DFT results

| crystal | symmetry | case | theory | remark | result |
|---|---|---|---|---|---|
| Sc2MoO6 | I-42m | - | B3PW91 | - | calculated smallest direct gap 5.071 eV |
| ordered Sc0.2Al0.8N | Immm | -1.2% equibiaxial strain in (001) | DFT-PBEsol | - | mean electron mass 0.47 m_e |
| C4H6N4O3Se2 | P-1 | - | HISS | doubtful | hole mass (harmonic mean over directions) 5.312 m_e |
| Al5Ni4Ta | P4/mmm | - | DFT-HSE06 | - | density of states within about 0.2 eV of the Fermi level 0.229 states/eV per atom |
| CoRuTa | P63/mmc | - | DFT (LDA) | doubtful: the average over energy may be far from the value at the Fermi level itself, and can even change the other way | density of states within about 0.2 eV of the Fermi level 0.663 states/eV per atom |
| CoAsS | P21/c | on the lattice of CoPS | PBEsol+DMFT | - | largest lasting moment of a d shell in the paramagnet 0.005 μB; largest instantaneous moment of a d shell 1.295 μB |
| AuNb2 | C2/m | - | WC | - | density of states within about 0.2 eV of the Fermi level 0.908 states/eV per atom |
| Ir2Nb3Zr3 | Pmm2 | +1.12% [100]/[001] shear strain | CHGNet 0.3.0 (machine-learned potential) | - | energy relative to the unstrained cell 0.248 meV/atom; shear stress 0.372 GPa |
| RaNiCl6 | R-3m | - | DFT-PBEsol | - | lowest optical phonon at the zone centre (negative if imaginary) -42.25 cm⁻¹ |
| HfGeO4 | I41/a | +6.75% [110]/[001] shear strain | MGGAC | - | calculated band gap 5.33 eV |
| Sb2Se3 | P-3m1 | - | PBEsol+D3(BJ) | - | elastic constant C44 22.67 GPa; Poisson's ratio (Hill average) 0.315 |
| Ag2Mo | Immm | - | PBEsol+DMFT | - | largest lasting moment of a d shell in the paramagnet 0.941 μB; largest instantaneous moment of a d shell 2.071 μB; mass enhancement of the quasiparticles 1.796 |
| HfSn3S3Se5 | P3m1 | -2% equibiaxial strain in (0001) | DFT-HSE06 | - | calculated smallest direct gap 1.567 eV; median energy of the optical transitions 5.415 eV |
| trigonal silver fulminate (AgNCO) | R-3 | - | r2SCAN+D3(BJ) | - | mean electron mass 1.63 m_e |
| Sn3MoSe8 | P-3m1 | - | r2SCAN+rVV10 | - | density of states within about 0.4 eV of the Fermi level 0.272 states/eV per atom |
| IrCoGe2 | P21 | uniaxial strain ε = +1.6% along [001] | mBEEF | - | density of states within about 0.2 eV of the Fermi level 0.323 states/eV per atom |
| Bi4Cu2Mg2Ba3 | P-3m1 | - | LDA (VWN) | - | calculated band gap 0.00 eV |
| Pd2PtFeMn2 | P4mm | in the Mn2FePtNi2 lattice | mBEEF | - | net moment 2.04 μB/atom |
| C6H8O4 | P1 | +3.6% biaxial strain in the (010) plane | rVV10 | doubtful | mean electron mass 3.13 m_e |
| Si2GeO6 | C222 | - | DFT-PBEsol | doubtful | hole mass (harmonic mean over directions) 2.997 m_e |
| Cu2PdSc2 | I4/mmm | - | DFT-PBEsol | - | volume 15.7 Å³/atom |
| IrRuNb2O8 | Imm2 | +0.5% equibiaxial strain in (001) | DFT (LDA) | - | volume 10.9 Å³/atom |
| PdSBr | C2/m | -1.5% equibiaxial strain in (001) | r2SCAN+rVV10 | - | volume 22.5 Å³/atom |
| Ga2CuAsSe2 | I-4m2 | - | HSE12s | - | calculated smallest direct gap 1.092 eV; median energy of the optical transitions 5.272 eV |
| Ga8P4As3Sb | P3m1 | +1% uniaxial strain along [11-20] | GFN1-xTB (tight binding) | - | volume 23.9 Å³/atom |
| ordered Cd0.875Hg0.125S0.875Se0.125 | R3m | uniaxial strain ε = -1% along [0001] | Stillinger-Weber (force field) | - | energy relative to the unstrained cell 0.829 meV/atom; uniaxial stress, positive in tension -1.050 GPa |
| Al2RuB2 | P4/mbm | - | optB86b-vdW | - | density of states within about 0.2 eV of the Fermi level 0.237 states/eV per atom |
| BaPb3 | R-3m | -0.8% biaxial strain in the (0001) plane | optB88-vdW | - | density of states within about 0.4 eV of the Fermi level 0.523 states/eV per atom; energy relative to the unstrained cell 0.828 meV/atom; mean in-plane stress, positive in tension -0.462 GPa |
| ordered Ga0.75Al0.25P0.5As0.5 | Fmm2 | - | DD-r2SCANH | - | calculated band gap 1.99 eV |
| KAu2As | Cmcm | - | SCAN | doubtful: it includes the strain energy of another functional's geometry | energy of formation -0.46 eV/atom |
| In8NiSc2 | P4/mmm | - | SG4 | - | lowest optical phonon at the zone centre (negative if imaginary) 52.75 cm⁻¹ |
| Ti3AuIn2 | P4/mmm | +1.5% biaxial strain in the (001) plane | rMS-RPBEl | - | volume 18.6 Å³/atom |